{"formula": "KGaGeTe3", "sg": "Cmcm", "xc": "r²SCAN+rVV10", "Ga–Te nearest-neighbor distance [Å]": 2.58, "Ge–Te nearest-neighbor distance [Å]": 2.96, "K–Te nearest-neighbor distance [Å]": 3.59}
{"formula": "SrPd4P2", "sg": "Cmmm", "xc": "DFT-r2SCAN", "Pd–P nearest-neighbor distance [Å]": 2.39, "Sr–Pd nearest-neighbor distance [Å]": 3.11}
{"formula": "Y2MgCoO6", "sg": "P21/c", "xc": "r²SCAN+U", "Co–O nearest-neighbor distance [Å]": 1.87, "Mg–O nearest-neighbor distance [Å]": 2.02, "Y–O nearest-neighbor distance [Å]": 2.25}
{"formula": "Rb3VO3Se", "sg": "R3c", "xc": "r²SCAN+rVV10", "V–O nearest-neighbor distance [Å]": 1.69, "V–Se nearest-neighbor distance [Å]": 2.39, "Rb–O nearest-neighbor distance [Å]": 2.85}
{"formula": "CaNiSn", "sg": "C2/m", "xc": "DFT-r2SCAN", "Ni–Sn nearest-neighbor distance [Å]": 2.50, "Ca–Ni nearest-neighbor distance [Å]": 2.73}
{"formula": "Y2TiPt3Si4", "sg": "P-4m2", "xc": "DFT-r2SCAN", "Pt–Si nearest-neighbor distance [Å]": 2.41, "Ti–Si nearest-neighbor distance [Å]": 2.54, "Y–Si nearest-neighbor distance [Å]": 3.12}
{"formula": "CaCu2In3", "sg": "P6/mmm", "xc": "DFT-r2SCAN", "Cu–In nearest-neighbor distance [Å]": 2.72, "Ca–Cu nearest-neighbor distance [Å]": 3.39}
{"formula": "PdUSe6", "sg": "P-1", "xc": "r²SCAN+rVV10", "NN Se–Se separation [Å]": 2.31, "Pd–Se nearest-neighbor distance [Å]": 2.50, "U–Se nearest-neighbor distance [Å]": 2.74}
{"formula": "Zn6InGa6", "sg": "Immm", "xc": "DFT-r2SCAN", "NN Ga–Ga separation [Å]": 2.63, "NN Zn–Zn separation [Å]": 2.63, "Zn–Ga nearest-neighbor distance [Å]": 2.71, "In–Ga nearest-neighbor distance [Å]": 3.06}
{"formula": "C19H16O3", "sg": "P-1", "xc": "r²SCAN+rVV10", "C–H nearest-neighbor distance [Å]": 1.08, "C–O nearest-neighbor distance [Å]": 1.22, "NN C–C separation [Å]": 1.37}
{"formula": "Ba2MnNbO6", "sg": "Pnma", "xc": "r²SCAN+U", "Nb–O nearest-neighbor distance [Å]": 1.92, "Mn–O nearest-neighbor distance [Å]": 1.95, "Ba–O nearest-neighbor distance [Å]": 2.78}
{"formula": "Tl2TbScTe4", "sg": "P2/m", "xc": "r²SCAN+rVV10", "Sc–Te nearest-neighbor distance [Å]": 2.97, "Tb–Te nearest-neighbor distance [Å]": 3.07, "Tl–Te nearest-neighbor distance [Å]": 3.37}
{"formula": "Na3BaCa2BiSb2", "sg": "Amm2", "xc": "r²SCAN+rVV10", "Na–Bi nearest-neighbor distance [Å]": 3.05, "Na–Sb nearest-neighbor distance [Å]": 3.07, "Ca–Bi nearest-neighbor distance [Å]": 3.38, "Na–Ba nearest-neighbor distance [Å]": 3.54}
{"formula": "Na4PmTb3Te8", "sg": "R-3m", "xc": "r²SCAN+rVV10", "Tb–Te nearest-neighbor distance [Å]": 3.09, "Pm–Te nearest-neighbor distance [Å]": 3.14, "Na–Te nearest-neighbor distance [Å]": 3.18}
{"formula": "Cu2NiF6", "sg": "C2/m", "xc": "r²SCAN+U", "Cu–F nearest-neighbor distance [Å]": 1.90, "Ni–F nearest-neighbor distance [Å]": 1.99}
{"formula": "cesium sodium hexacyanoferrate(III)", "sg": "P21/c", "xc": "DFT-r2SCAN", "C–N nearest-neighbor distance [Å]": 1.16, "Fe–C nearest-neighbor distance [Å]": 1.91, "Na–N nearest-neighbor distance [Å]": 2.46, "Cs–N nearest-neighbor distance [Å]": 3.30}